First-principles data

Cc Cu2SiSe3(010) on F-43m AlSb(110)
functional: r²SCAN+rVV10 with HSE06 band edges
valence band offset ΔE$_v$ (positive if lower in AlSb): -0.02 eV
conduction band offset ΔE$_c$ (positive if lower in AlSb): -0.16 eV

ZnSnP$_2$(110) (I$\bar{4}$2d)/CdSiAs$_2$(110) (I$\bar{4}$2d)
functional: r²SCAN+rVV10
remark: not checked against measurements
valence band offset ΔE$_v$ (positive if lower in CdSiAs$_2$): -0.07 eV
conduction band offset ΔE$_c$ (positive if lower in CdSiAs$_2$): 0.11 eV